Calculated properties

| Crystal | Symmetry | Theory | Remark | Electronic mean free path ℓ at T = 300 K calculated with r²SCAN [nm] |
|---|---|---|---|---|
| SrCuZn2 | Cmcm | phonons alone in r²SCAN, at 300 K | - | 8.3 |
| Sc3Hf2WOs6 | P-3m1 | phonons alone in r²SCAN, at 300 K | - | 48.6 |
| DyTaB4 | P6/mmm | phonons alone in r²SCAN, at 300 K | - | 25.7 |
| monoclinic Ni3PdSi4 | P21/m, No. 11 | phonons alone in r²SCAN, at 300 K | - | 10.1 |
| tetragonal Zn3Al | P4/mmm, No. 123 | phonons alone in r²SCAN, at 300 K | - | 14.4 |
| Ni5SiTe2 | I4/mmm | phonons alone in r²SCAN, at 300 K | - | 5.2 |
| tetragonal HfNb6Mo5 | P4/mmm, No. 123 | phonons alone in r²SCAN, at 300 K | - | 4.9 |
| trigonal CsK8Br | P3m1, No. 156 | phonons alone in r²SCAN, at 300 K | relaxed again to a volume 8% larger than its try's | 39.8 |
| hexagonal LiCuSi | P63/mmc, No. 194 | phonons alone in r²SCAN, at 300 K | - | 7.5 |
| tetragonal TmOs2Si2 | I4/mmm, No. 139 | phonons alone in r²SCAN, at 300 K | - | 6.6 |
| LaPt3B | P4mm | phonons alone in r²SCAN, at 300 K | - | 39.9 |
| hexagonal Rb2KAg9Au6 | P6/mmm, No. 191 | phonons alone in r²SCAN, at 300 K | - | 18.7 |